Simulation summary

alpha-Al2O3, silicon–silicon complex (Si_Al–Si_Al), charge -2, C3 symmetry by RPBE at r2SCAN's lattice => interatomic distance d_Si–O from the defect Si, averaged over 3 adjacent O atoms 1.644 Å
ferroelectric orthorhombic HfO2, nitrogen–silicon complex (N_O–Si_Hf), charge +1, at a 3-fold site of O, C1 symmetry by RPBE at r2SCAN's lattice => interatomic distance d_Si–O from the defect Si, averaged over 3 adjacent O atoms 1.693 Å, bond length r(N–O) in the defect centre 1.556 Å